Compound & System & Functional & Remark & O 1s XPS binding energy shift (initial-state approximation) referenced to the mean of all O sites in the defect-free film [eV] & Initial-state O 1s core-level binding energy shift relative to the same atom in the defect-free structure [eV] \\
\hline
amorphous InGaZnO4 & O atom (bonded to 1 In, 1 Ga and 1 Zn; 3.14 Å from the defect) at an O vacancy (charge 0; the missing O was bonded to 1 In, 1 Ga and 1 Zn; nearest metals Zn at 1.6 Å, Ga at 1.9 Å, In at 1.9 Å, Ga at 2.6 Å and Ga at 3.0 Å) & DFT (r2SCAN) & not checked against measurements; a learned potential made the glass; with the core hole its sign may differ & -0.17 & -0.07 \\
a-InGaZnO (In:Ga:Zn = 5:1:3) & O atom (bonded to 3 In; 3.97 Å from the defect) at interstitial H (charge +1; as a hydroxyl; nearest metals Zn at 2.4 Å, In at 2.6 Å, Ga at 2.6 Å, In at 2.8 Å and In at 3.1 Å) & DFT (r2SCAN) & not checked against measurements; a learned potential made the glass; without the cell's charged background, about 0.2 eV higher per unit of positive charge; with the core hole its sign may differ & -0.49 & 0.04 \\
amorphous In-Ga-Zn oxide (In:Ga:Zn = 3:1:1) & O atom (bonded to 1 In, 1 Ga and 1 Zn; 3.21 Å from the defect) at an O vacancy holding one H (charge -1; as H on metal; the missing O was bonded to 2 In and 2 Zn; nearest metals Zn at 2.0 Å, In at 2.3 Å, In at 2.4 Å, Ga at 2.5 Å and Zn at 2.6 Å) & DFT (r2SCAN) & not checked against measurements; a learned potential made the glass; it may ionize in a larger cell; metals trap two of the electrons, and in HSE06 such forms are almost never as stable as charge +1; without the cell's charged background, about 0.2 eV higher per unit of positive charge; with the core hole its sign may differ & -0.24 & -0.04 \\
non-crystalline In2O3 & O atom (bonded to 4 In; 3.37 Å from the defect) at an O vacancy (charge 0; the missing O was bonded to 4 In; nearest metals In at 1.6 Å, In at 1.8 Å, In at 2.4 Å, In at 2.5 Å and In at 3.7 Å) & DFT (r2SCAN) & not checked against measurements; a learned potential made the glass; with the core hole its sign may differ & -0.09 & -0.11 \\